DFT results

Task: estimate the r²SCAN result for interfacial S in the Ir(111)/Ta-TaN(0001) coincidence interface (Ta-terminated TaN, WC structure type) (Γ = 1/1.02 atoms/nm², 16:13 interface supercell, twisted by 13.9°, TaN lattice strained 2.7% and 2.7%) (remark: not checked against measurements; an idealized interface, with no sites tried inside the TaN; the host has moments that may be an artifact; the conductor would break within itself first).
Answer: E_seg,FS (solute, bulk Ir substitutional site to TaN fracture surface, negative if bound) -6.71 eV

Task: estimate the r²SCAN result for P solute atom at the [001] symmetric tilt Σ5 (210) grain boundary in face-centred cubic Ir (Γ = 1/0.83 atoms/nm²) (remark: not checked against measurements; the fracture surfaces are metastable).
Answer: solute segregation energy at the fracture surface, lowest-energy site of both surfaces, relative to a substitutional site in bulk Ir (negative means attraction to the surface) -4.16 eV

Q: What does r²SCAN give for tungsten at the coincidence-lattice interface of iridium (111) with the titanium-terminated (111) face of TiN (Γ = 1/1.02 atoms/nm², 16:13 interface supercell, twisted by 13.9°, TiN lattice strained 0.8% and 0.8%) (remark: not checked against measurements; an idealized interface, with no sites tried inside the TiN; the conductor would break within itself first)?
A: The E_seg,FS (solute, bulk Ir substitutional site to TiN fracture surface, negative if bound) is 4.22 eV.